DFT results

Crystal	Symmetry	Case	Functional	Remark	Result
bare AlN (101̄0) substrate	-	Co atom (in C12H10Co2O6; bonded to 5 C, and to Al of the surface) of reacted dicobalt hexacarbonyl tert-butylacetylene (rearranged), coverage 0.59 per nm²	r²SCAN on r²SCAN+rVV10 geometries	other products may be lower; less sure, as electrons probably drifted into a level that the hole pulls down	Bader charge of Co (with the core hole, counting its charge) 0.16 e; adsorbate's gain of Bader electrons with the core hole (which overstates the charge transfer) 0.29
ZrSi₂ (zirconium silicide)	Cmcm, no. 63	Co diffusion via vacancies, on Zr's site, paired with a vacancy of Zr, axes c < a < b	r²SCAN	-	Bader charge of Co (at the transition state) -1.18 e; magnetic moment of Co (at the transition state) 0 μB; relaxation volume (at the transition state) 0.8 Å³; shortest Co-Si distance (at the transition state) 2.18 Å; shortest Co-Zr distance (at the transition state) 2.58 Å
an extra Co atom in amorphous Zr2Al2O7	-	charge 0, mean over cells	r²SCAN	a learned potential made the glass; charge or spin leaves the guest in some cells	Bader charge of Co (at the transition state of migration) 0.69 e; net spin moment (at the transition state of migration) 2 μB; distance from Co to its nearest atom (at the transition state of migration) 1.90 Å; strain energy of the glass (at the transition state of migration) 3.35 eV
RhSi (rhodium silicide)	Pnma, no. 62	Co incorporated on the Rh sublattice	r²SCAN	-	Bader charge of Co -0.14 e; magnetic moment of Co 0.89 μB; relaxation volume -3.3 Å³; shortest Co-Si distance 2.36 Å; shortest Co-Rh distance 2.79 Å
bare Co(0001) slab	-	surface Co atom (bonded to 9 Co, and to 2 N of the adsorbate; level with the adsorbate-free surface's top heavy atom) beside intact adsorbed N2O, coverage 1.19 per nm²	r²SCAN on r²SCAN+rVV10 geometries	at best metastable, as a reacted form is lower	Bader charge of Co (ground state) 0.21 e; Bader charge of Co (with the core hole, counting its charge) 0.07 e; local spin moment of Co (ground state) 1.74 μB; local spin moment of Co (with the core hole) 0.45 μB
NbSi₂ (niobium silicide)	P6₂22, no. 180	Co incorporated on the Si sublattice	r²SCAN	-	Bader charge of Co -0.18 e; magnetic moment of Co 1.62 μB; relaxation volume 0.9 Å³; shortest Co-Si distance 2.50 Å; shortest Co-Nb distance 2.65 Å
ScAl	Pm-3m	Co on Sc's site	r²SCAN	-	Bader charge of Co -1.89 e; magnetic moment of Co 1.29 μB; relaxation volume -9.6 Å³; shortest Co-Al distance 2.56 Å
low-density amorphous SiO₂ with a single Co interstitial	-	charge +1, mean over cells	r²SCAN	the glass is a bond-switching model	Bader charge of Co (at the transition state of migration) 0.81 e; net spin moment (at the transition state of migration) 2 μB; distance from Co to its nearest atom (at the transition state of migration) 2.04 Å; strain energy of the glass (at the transition state of migration) 0.60 eV
intermetallic Ru₂Al₃	I4/mmm, no. 139	Co incorporated on the Ru sublattice	r²SCAN	-	Bader charge of Co -1.78 e; magnetic moment of Co 0 μB; relaxation volume -3.3 Å³; shortest Co-Al distance 2.48 Å; shortest Co-Ru distance 2.97 Å
bare CoSi2(111), ending in a Si-Co-Si trilayer	-	surface Co atom (bonded to 7 Si, and to C of the adsorbate; 0.5 Å below the adsorbate-free surface's top heavy atom) beside intact adsorbed Co2(CO)8, coverage 0.91 per nm²	r²SCAN on r²SCAN+rVV10 geometries	at best metastable, as a reacted form is lower	Bader charge of Co (ground state) -0.85 e; Bader charge of Co (with the core hole, counting its charge) -0.64 e
one excess Co atom in organosilicate low-k dielectric (SiCOH) with 1/4 of bridges as CH₂	-	charge +2, mean over cells' lowest sites	r²SCAN	the glass is a bond-switching model	Bader charge of Co 1.39 e; net spin moment 3 μB
interstitial Co in amorphous MgSiO₃	-	charge +1, mean over cells	r²SCAN	a learned potential made the glass	Bader charge of Co (at the start of migration) 0.74 e; net spin moment (at the start of migration) 2 μB; distance from Co to its nearest atom (at the start of migration) 1.87 Å; strain energy of the glass (at the start of migration) 0.72 eV
interstitial Co in amorphous La₂Hf₂O₇	-	charge +3, mean over cells' lowest sites	r²SCAN	a learned potential made the glass	Bader charge of Co 1.52 e; net spin moment 4 μB